Within r²SCAN, Ti grain-boundary diffusion in fcc Rh along the Σ5 (310)[001] symmetric tilt boundary (remark: this method missed its lab check; may depend on the cell's width) is found to have a migration barrier of the Ti interstitial or interstitialcy (along [001]) of 0.42 eV and a migration barrier of the Ti interstitial or interstitialcy (along [1-30]) of 0.49 eV.